Calculations on a pair made of substitutional Ge and a lattice vacancy (Ge(Si)–V(Si)) in Si (charge -1, spin 3/2, about C3v symmetry, nucleus: Ge with 3 Si at 2.44 Å, part of the defect, 3.43 Å from the atom with the most spin) with r2SCAN on HSE06 geometries (remark: the ground state is unsure) yield an integrated spin magnetization in the atom's Voronoi volume of 0.280 electrons.